Computed values

At the SevenNet-0 (machine-learned potential) level, Ca2AlF8 (space group C2/m) (+3% shear strain between [100] and [010]) shows a strain energy E$_s$ of 0.329 meV/atom and a σ$_{shear}$ of 0.295 GPa.

According to GGA-PBEsol, In$_6$P$_4$SbAs (space group Cm, monoclinic) (biaxially strained by +3% in the (010) plane, cell otherwise fixed) has a min. optical phonon freq. at Γ (imag. as negative) of 37.17 cm⁻¹.

At the r²SCAN level, Sc4NiCu3 (space group P4/mmm) shows a density of states within about 0.2 eV of the Fermi energy of 0.690 states/eV per atom.

At the GGA-PBEsol level, Y$_3$CuPbS$_7$ (space group P6$_3$, hexagonal) (remark: doubtful) shows a static k value of 19.5.

According to MS0, Sn$_2$TeSe$_5$S (space group Cm, monoclinic) has an effective mass of electrons of 0.45 m₀.

At the LDA level, CdAl$_4$P$_4$Te (space group R3m, rhombohedral) (+2% strain along the [11$\bar{2}$0] axis, no transverse cell relaxation) shows a strain energy E$_s$ of 3.633 meV/atom and a σ (uniaxial, tension positive) of 2.580 GPa.

At the HSE06 level, Sc$_2$Co$_4$BCSi$_2$ (space group Amm2, orthorhombic) shows a calculated bandgap of 0.00 eV.

According to r²SCAN+rVV10, Ta$_5$Ni$_2$ (space group I4/mmm, tetragonal) (in the Ta$_5$Pd$_2$ lattice) has a density of states within about 0.2 eV of the Fermi energy of 0.981 states/eV per atom.

At the PET-MAD-S 1.6 (machine-learned potential) level, Nb2Ge (space group P4/nmm) shows an E$_{form}$ of -0.44 eV/atom.

At the r²SCAN+SOC level, Al4N3P (space group P3m1) (at 3 GPa) shows an average volume per atom of 12.2 A^3/atom.

According to GGA-PBEsol, B2 LuZn (space group Pm-3m) has a bulk elastic modulus of 75 GPa.

At the HSE03 level, TiTaSb (space group I4/mmm) (+1.8% shear strain between [001] and [110]) shows a density of states within about 0.2 eV of the Fermi energy of 0.462 states/eV per atom, a strain energy E$_s$ of 0.705 meV/atom and a σ$_{shear}$ of 0.655 GPa.

According to r²SCAN0, KZnP (space group P4/nmm) has a calculated bandgap of 2.02 eV.

At the LDA (VWN) level, W$_3$Ta (space group Pm$\bar{3}$n, cubic) shows a calculated bandgap of 0.00 eV.

According to HSE06, AgMg$_5$ (space group P$\bar{6}$2m, hexagonal) has an E$_{form}$ of -0.07 eV/atom.

At the GGA-PBEsol level, Ge$_2$Si (space group P$\bar{3}$m1, trigonal) (ε$_{biax}$ = +1.5% in the (0001) plane) shows a strain energy E$_s$ of 5.505 meV/atom and an average of the two in-plane principal stresses (tension taken as positive) of 2.631 GPa.